Simulation summary

PBEsol ΔSCF on r2SCAN+rVV10 geometries gives a Cl atom (bonded to Hf of the surface) of reacted SiMe3Cl (split into C3H9Si (on O) and Cl (on Hf)) on clean amorphous HfO₂ surface (0.84 nm⁻² coverage) (remark: its lab check passed, but had no case like this; one small patch, and a learned potential made the glass; other products may be lower) a BE(Cl 2p3/2) relative to E_vac of the surface prior to adsorption (single-line experimental calibration) of 203.62 eV.
rev-vdW-DF2 gives an ordered monolayer of the thiol C8H18S (R-SH → RS* + ½ H2, R = octyl) on bare WC(0001), ending in W (Γ = 3.9 molecules nm⁻², 2/cell) (remark: this kind of calculation missed its lab check) a d_SAM (top uncoated-surface atom to top adsorbate atom, excl. H) of 9.2 Å.
r2SCAN+rVV10 predicts that the reaction Zr-O + H2 → Zr-H + H-O of one molecule with one Zr-O bond in amorphous Zr₂Al₂O₇ network (one representative bond of length 2.21 Å between the attacked Zr (bound to 7 O) and the departing O (bound to 2 Al and 1 Zr, at 97° and 139° to the bond)) (remark: this method missed its lab check on reaction energies; a learned potential made the glass; other bonds change too; the search is unsure in glasses with a metal; the attacked bond doesn't fully break) has an energy of reaction from the separated gas molecule and glass, negative when energetically favored of 2.01 eV.
rev-vdW-DF2 predicts that W at the coincidence interface between Mo(110) and bilayer graphene (solute coverage of one atom per 1.12 nm², surface unit cells matched 16:22, relative rotation 6.2°, -0.1% and -2.6% strain on graphene) (remark: the same calculation in r2SCAN missed its lab check; an idealized interface, with no sites tried inside the graphene) has a free-surface minus interface segregation energy per solute atom (Rice-Wang, negative = embrittling), with the solute on the Mo fracture surface of 0.01 eV.
r2SCAN meta-GGA gives NiGe (Pnma) (MnP-type structure, axes b < a < c, in shear on (010) along [100], other stresses relaxed) a ΔV/V0 at shear strain γ = 1.4% of 0.0 %, a ΔV/V0 at shear strain γ = 3.5% of 0.2 %, a ΔV/V0 at shear strain γ = 7% of 0.5 %, a ΔV/V0 at shear strain γ = 10.5% of 1.2 %, a ΔV/V0 at shear strain γ = 14% of 2.0 % and a ΔV/V0 at shear strain γ = 17.5% of 2.8 %.
harmonic transition-state theory on RPBE//rev-vdW-DF2 predicts that Pt(cyclo-CH₂CH₂CHCHCH₂CHCHCH)(CH₃)₂* → Pt(CH₃)₂* + cyclo-CH₂CH₂CHCHCH₂CHCHCH* on Pt(111) (remark: an adsorbate's ring lies on the surface, and has nearly left its metal) has a log10(kf/s⁻¹) at 200 °C of 8.4, a log10(kf/s⁻¹) at 300 °C of 9.4 and a log10(kf/s⁻¹) at 400 °C of 10.1.
RPBE//rev-vdW-DF2 predicts that the reaction Hf(HN(CH3)2)(N(CH3)2)(NH2)* → Hf(N(CH3)2)(NH2)* + HN(CH3)2* on Hf/N-terminated HfN(100) (remark: this method puts whole depositions too far uphill) has an energy of reaction with all species adsorbed separately of 0.10 eV.
DFT-LDA predicts that monoclinic (P21/c) Hf0.5Zr0.5O2 with Y on 3.12% of the cation sites and F on 1.56% of the anion sites (stress-free, one quasi-random Zr16Hf15YO63F cell) (remark: not checked against measurements) has a computed bandgap energy (counting any defect levels) of 3.8 eV.
harmonic transition-state theory on RPBE//rev-vdW-DF2 gives the reaction CH3C(C)NCCHN* → CH3C(C)NC* + HCN* on Al/Co-terminated CoAl(110) precovered with 3.3 AlCl per nm² (0.91 nm² cell) (remark: the barrier may be too high, as the path starts above the reactants' lowest state) a log10(kf/s⁻¹) at 200 °C of 1.9, a log10(kf/s⁻¹) at 300 °C of 4.0, a log10(kf/s⁻¹) at 400 °C of 5.5 and a log10(k_rev/s⁻¹) at 300 °C, per site at unit coverages of -5.0.
r2SCAN meta-GGA gives α-Ga2O3 (R-3c) with Zr on 3.12% of the Ga sites (1.3×10²¹ cm⁻³) (periodic array of neutral dopants, at the undoped r2SCAN lattice) (remark: not checked against measurements) an average linear lattice expansion if the cell were free to relax of 0.613 %, a c-axis lattice strain upon cell relaxation of 0.560 %, a stress-free strain perpendicular to c of 0.639 %, a relative change in lattice parameter per unit dopant concentration of 4.73 Å3 and a computed bandgap shift caused solely by the dopants' lattice strain of -0.207 eV.
HISS predicts that the vacancy–Sn complex (V_In–Sn_In) in cubic indium oxide (In sites: CN = 6 to O, d_avg = 2.18 Å, and CN = 6 to O, d_avg = 2.19 Å, M = 1 μB (q = +1), 0 μB (q = 0)) (remark: one charge is never the lowest (negative U); the host also self-traps holes; such values missed their lab check) has an emission linewidth at 0 K for hole capture by the 0 charge state of 0.55 eV.
PBEsol ΔSCF on r2SCAN+rVV10 geometries gives a Br atom (bonded to 2 La of the surface; accepting an H bond from O) of reacted HBr (split into Br (on La) and H (on O)) on bare hexagonal La2O3(0001) (coverage 0.83 per nm²) (remark: its lab check passed, but had no case like this; other products may be lower; a little less sure, as it converged slowly) a BE(Br 3d5/2) relative to E_vac of the surface prior to adsorption (single-line experimental calibration) of 72.94 eV.